{"formula": "ordered GeSe₀.₇₅S₀.₂₅", "sg": "No. 2", "xc": "DFT (LDA)", "formation energy from the elements [eV/atom]": -0.26}
{"formula": "ordered Mg₀.₅Zn₀.₅Se", "sg": "No. 156", "xc": "DFT-PBEsol", "formation energy from the elements [eV/atom]": -0.92}
{"formula": "AlB₅Sb₆", "sg": "No. 38", "xc": "PBE+D2", "remark": "doubtful: it includes the strain energy of another functional's geometry", "formation energy from the elements [eV/atom]": 0.89}
{"formula": "Mn₂PS₆V", "case": "free-standing 2D crystal", "xc": "MACE-MPA-0 (machine-learned potential)", "formation energy from the elements [eV/atom]": -0.46}